crystal; symmetry; system; method; result
Sr₂Ni₄Mg₃Zn₃; Cmmm, orthorhombic; -; PBEsol; "DOS near EF (about ±0.4 eV) 0.510 states/eV per atom; arithmetic mean of the Voigt and Reuss shear moduli 36.78 GPa; Young's modulus (Voigt–Reuss–Hill average) 93.74 GPa; ω_max(Γ) of the simulation cell 375.3 cm^-1; isotropic Poisson ratio (VRH) 0.274; polycrystalline longitudinal elastic wave velocity vl 4.727 km s⁻¹"
TaSnPtS₆; -; 2D form; PBEsol; "a-axis lattice constant 3.513 Å; cell length b 18.76 Å; thickness t measured between outermost atomic centres 2.884 Å"